* Bi3SbO7 in P-1, N on the O site, Wyckoff 2i, at 0.09 0.93 0.27 in direct coordinates: r²SCAN with HSE06 band edges number of unpaired electrons per defect of charge +1 0.00, number of unpaired electrons per defect of charge 0 1, number of unpaired electrons per defect of charge -1 0.00